First-principles data

According to r2SCAN, TiN [Fm-3m] (under a constant hydrostatic pressure of 4 GPa, in tension along [111], other stresses relaxed, stress and strain counted from the hydrostatic state) (remark: past the first instability in r2SCAN) has a transverse strain ε_[1-10] under an applied tensile strain of 17.5% of -3.1 %, a transverse strain ε_[1-10] under an applied tensile strain of 20% of -3.4 %, a transverse strain ε_[1-10] under an applied tensile strain of 22.5% of -3.6 %, a transverse strain ε_[1-10] under an applied tensile strain of 25% of -3.8 %, a transverse strain ε_[1-10] under an applied tensile strain of 27.5% of -3.9 % and a transverse strain ε_[1-10] under an applied tensile strain of 30% of -4.0 %.
At the r2SCAN level, Cu at the bcc Mo Σ19 (116)[1-10] symmetric tilt boundary (area per solute atom of 0.61 nm²) (remark: this method missed its lab check) shows a segregation energy at the preferred site with respect to the substitutional position in bulk Mo (negative = exothermic) of -1.39 eV.
According to r²SCAN-D4//ωB97X-D3(BJ), gaseous SiCl3(Me-amd) (name: trichloro(N,N'-dimethylacetamidinato)silane) (remark: not checked against measurements) has a vertical ionization potential of 8.59 eV, an adiabatic ionization energy of 8.21 eV, an adiabatic electron affinity (AEA) of 0.44 eV and a vertical detachment energy (VDE) of the anion of 1.76 eV.
At the r2SCAN level, a Zn atom (bonded to 4 O; 3.64 Å from the defect) at interstitial H (charge -1; as H on metal; nearest metals Zn at 1.9 Å, In at 2.0 Å, In at 2.2 Å, Zn at 3.2 Å and Ga at 3.3 Å) in amorphous In-Ga-Zn-O (In:Ga:Zn = 5:1:6) (remark: such values missed their lab check; a learned potential made the glass; usually not the lowest form at this charge) shows a ⁶⁷Zn quadrupolar coupling constant C_Q of -24.6 MHz and an EFG asymmetry parameter η of 0.69.